clean Si(001)-2×1, band of the Si-H stretch of SiH bonded to three Si (one mode per cell) at the reacting site after the step GeH4(g) → GeH3* + H* (at neighbouring atoms of two dimers in one row (bare Si and bare Ge)), 2.4 nm² cell by rev-vdW-DF2 (remark: the product may have lower forms) -> wave number (harmonic) 2064 cm⁻¹
hydroxylated α-Al2O3(0001), with 15.3 bridging OH per nm², band of the bend of OH bonded to two Al (the highest in wavenumber of 3 such; 3 modes per cell) at the reacting site before the step O-H* + SiMe3(NMe2) → O-SiMe3* + HNMe2, 1.4 nm² cell by rev-vdW-DF2 (remark: such values missed their lab check in r2SCAN+rVV10) -> harmonic band position averaged over modes with intensities as weights 909 cm⁻¹
α-quartz silicon(IV) oxide (P3_221, no. 154), B_{Si}–As_{Si}, charge 0, C1 symmetry, local vibrational mode: the 2nd highest of 3, in a phonon gap by PBEsol at r2SCAN's lattice (remark: its lab check passed, but had no case like this; the structure may be metastable in r2SCAN) -> wave number within the harmonic approximation 897 cm⁻¹
ordered Hf0.5Zr0.5O2 (Pc, no. 7), H_{i}–Y_{Zr}, polar orthorhombic phase, Hf and Zr in alternate (001) planes, charge -2, C1 symmetry, local vibrational mode: the 3rd highest of 3 by RPBE at r2SCAN's lattice -> harmonic vibrational frequency (96-site supercell, single k-point) 1072 cm⁻¹
NH2/NH-terminated β-Si3N4(0001) (6.0 NH2 nm⁻², 6.0 NH nm⁻²), gain peak (mostly the C-H stretch of CH3 bonded to N; the lower in wavenumber of 2 such) in the infrared difference spectrum (after less before, reacting groups only, field normal to the surface, 20 cm-1 line width) of the step N-H* + Hf(NMe2)4 → N-Hf(NMe2)3* + HNMe2, simulation cell of 1.5 nm² by r2SCAN+rVV10 (remark: such values missed their lab check in r2SCAN+rVV10; the product may have lower forms) -> wave number (harmonic) 2945 cm⁻¹
InGaZnO4 (P2/m), interstitial H, Ga and Zn ordered in rows, charge +1, C1 but nearly Cs symmetry, local vibrational mode: the highest of 3, mainly a stretch of O-H by PBEsol at r2SCAN's lattice -> wave number within the harmonic approximation 3427 cm⁻¹
clean Ru(0001), band of the symmetric C-H stretch of CH3 bonded to C (one mode per cell) at the reacting site after the step EtSH → SEt* + H* (EtSH dissociates at a bond to H), simulation cell of 1.0 nm² by rev-vdW-DF2 (remark: such values missed their lab check in r2SCAN+rVV10; the product may have lower forms) -> wave number (harmonic) 2933 cm⁻¹
monoclinic HfO2 (P21/c), C on O's site, charge +4, at a 3-fold site of O, C1 symmetry, local vibrational mode: the 2nd highest of 3, mainly a stretch of O-C by DFT-r2SCAN (remark: its lab check passed, but had no case like this) -> wave number within the harmonic approximation 1176 cm⁻¹, harmonic LVM frequency (defect carbon as ¹³C instead of ¹²C) 1145 cm⁻¹, harmonic LVM frequency with one ¹⁶O located 1.33 Å from the defect C replaced by ¹⁸O 1158 cm⁻¹
monoclinic ZrO2 (P21/c), Ge on Zr's site next to N on O's site, charge +3, at a 3-fold site of O, C1 symmetry, local vibrational mode: the only one by DFT-r2SCAN (remark: its lab check passed, but had no case like this) -> wave number within the harmonic approximation 1000 cm⁻¹, ν̃_harm (¹⁴N → ¹⁵N at the defect's N) 982 cm⁻¹, harmonic LVM frequency with one ¹⁶O located 1.40 Å from the defect N replaced by ¹⁸O 984 cm⁻¹